First-principles data

A neutral vacancy on the Al sublattice (next to 4 Al, 6 Cu and 2 Zr) in monoclinic ZrCu7Al5 in Cm (supercell size: 26 atoms) was studied in r²SCAN-L, where its density of states within about 0.4 eV of the Fermi level equals 0.404 states/eV per atom. Within revTPSS, Br incorporated on the I sublattice in a sheet of AcPtI (Br doping level: 25%) (remark: doubtful) is found to have an ionization potential of 4.63 eV. tetragonal Ni4Al in I4/m was studied in r²SCAN, where its density of states within about 0.2 eV of the Fermi level equals 1.358 states/eV per atom. Within HSE, chalcopyrite CuGaS2 in I-42d is found to have an onset of strong absorption (10 per μm) of 3.302 eV, a reflectance at 589 nm of 22.30 %, a refractive index at 589 nm of 2.790, an extinction coefficient at 589 nm of 0.003, a refractive index at 193 nm of 2.783 and an extinction coefficient at 193 nm of 0.967. Measurements on it find a refractive index of 2.67 (chalcopyrite). Within HSE, the (010) surface of Hf2CuGe2 in C2/m (5.7 Å film) (remark: doubtful: it includes the strain energy of another functional's geometry) is found to have a surface energy of 2.08 J/m². orthorhombic ordered W0.5Mo0.5Se1.5Te0.5 in Pmm2 was studied in HSE, where its theoretical widest gap near the Fermi level equals 0.999 eV and its theoretical gap between filled and empty levels equals 0.999 eV. The (100) face of monoclinic Ta4In in C2/m (d_slab = 20.3 Å) was studied in GGA-PBEsol, where its work function equals 4.42 eV. Within r²SCAN+D3(BJ), the (10-10) surface of MgY3N in R-3c (5.9 Å film) is found to have a surface energy of 1.37 J/m². A neutral vacancy on the Si sublattice (site 3 of 6) in triclinic SnSi6CGe6 in P1 (28-atom supercell, elemental reference states) was studied in r²SCAN, where its formation energy equals 1.40 eV. Mg2CdZnO4 in I-42m was studied in vdW-DF2, where its mean electron effective mass equals 0.26 electron masses. Zn incorporated on the Mg sublattice in tetragonal ordered Mg0.5Cd0.5S in P-4m2 (1/8 substitution) was studied in r²SCAN, where its theoretical widest gap near the Fermi level equals 2.541 eV and its theoretical gap between filled and empty levels equals 2.541 eV. Within r²SCAN-L, Mo incorporated on the vanadium sublattice in tetragonal BaV2P2 in I4/mmm (1/10 substitution) is found to have a density of states within about 0.4 eV of the Fermi level of 0.651 states/eV per atom.